First-principles data

compound; space group; system; theory; result
MnFeNi6; Fm-3m, #225; Pd_{Ni} defect, 1 out of 24; r2SCAN meta-GGA; "D(E) averaged from about 0.4 eV below to about 0.4 eV above E_F 0.531 states/eV per atom; spin polarization around the Fermi energy -42.54 %; net spin magnetic moment per cell 43.42 Bohr magnetons; largest on-site spin moment 3.555 Bohr magnetons"
NbWAlC; P-6m2, #187; V_{W}^× defect, 32 atoms/cell; r2SCAN meta-GGA; D(E) averaged from about 0.4 eV below to about 0.4 eV above E_F 0.349 states/eV per atom